Calculated properties

Crystal & Symmetry & System & Theory & Remark & Result \\
\hline
germanium telluride & - & two-dimensional (2D) nanosheet & WC & - & calculated VBM–CBM gap 0.9 eV \\
ε-indium monoselenide & - & Pb atom occupying an In lattice site (site 2 of 2), +1.5% biaxial strain in the (0001) plane, 1/16 doping & PBEsol+D3(BJ) & doubtful: the moment doesn't fit the electron count, so bands are partly filled on this k-mesh & calculated HOMO-LUMO gap 0.000 eV \\
Bi2SO5 & Aem2 & neutral Bi vacancy (5-fold site), 32-atom cell, from the pure elements & r²SCAN+D3(BJ)-ATM & doubtful: it includes the strain energy of another functional's geometry & E$_{form}$ 6.6 eV \\
GeSiN2O & Cm & neutral Si-on-Ge antisite, 30-atom cell & HSE06@PBE & - & calculated widest band gap in the vicinity of the Fermi level 5.255 eV; calculated HOMO-LUMO gap 5.255 eV \\
Al4 Co3 & C2/m & (001) surface, 4.5 Å thick & PBEsol & - & electronic DOS in a window of about ±0.2 eV centered on the Fermi energy 1.060 states/eV per atom \\
yttrium niobate & P2/c & (001) surface, 8.0 Å thick & PBE & - & ionization potential 7.2 eV \\
Ir2 O8 Ru1 W1 & Cmmm & neutral O vacancy (next to 1 Ir, 1 Ru and 1 W), 24 atoms/cell & PBE & - & mean radial shift ⟨Δr⟩ of the defect's first neighbours (negative if inward) -0.153 Å; greatest distance moved by any host atom 0.546 Å \\
MoO3-II & P21/m & sheet, 2 layers & vdW-DF2 & - & hole eff. mass (directional harmonic avg.) 1.260 m_e \\
Al1 Ga1 In3 N6 Sc1 & Cm & - & WC & - & average electron effective mass 0.16 m_e \\
Au1 I3 Rb1 & C2/m & (100) surface, 11.7 Å thick & optB88-vdW & - & ionization potential 5.2 eV \\
SrPtIn2 & Cmcm & (001) surface, 15.7 Å film & WC & doubtful & electronic DOS in a window of about ±0.2 eV centered on the Fermi energy 0.523 states/eV per atom \\
Pb3 S1 Se2 Sn1 Te1 & - & two-dimensional (2D) nanosheet & PBE & - & average nearest-neighbor distance 2.816 Å; thickness between the outermost atoms 3.199 Å; a-axis lattice constant 4.403 Å; b 8.831 Å; mean S–neighbor distance (3 nearest neighbors) 2.808 Å; mean Te–neighbor distance (3 nearest neighbors) 3.140 Å \\